Compound & Symmetry & Method & Theoretical largest spacing between adjacent energy levels near the Fermi level [eV] & Theoretical occupied-unoccupied gap [eV] \\
\hline
In$_{2}$Ga$_{4}$PAs$_{5}$ & Cm, #8 & DFT (PBEsol) & 0.200 & 0.200 \\